With LDA, we obtain for AlAs5GaInSb2 (Cm) (remark: doubtful: the cell and its end members may not have kept one structure) an E_mix (ref. In3GaAlAs5 and Sb3GaAlAs5, both Cm) of 105.8 meV atom⁻¹.